Simulation summary

r2SCAN on r2SCAN+rVV10 geometries run on amorphous SiO2 with a surface OH density of 4.1 nm⁻², surface O atom (bonded to H and Si, and to Al of the adsorbate; donating an H bond to O; 1.5 Å below the adsorbate-free surface's top heavy atom) beside intact adsorbed Al(NMe2)3, surface coverage 0.69 nm⁻² (remark: one small patch, and a learned potential made the glass; the surface is metastable, as it has a lower form; at best metastable, as a reacted form is lower) finished: net Bader charge of the oxygen atom in the ground state = -1.54 e, O Bader charge (core-hole state, incl. hole charge) = -0.94 e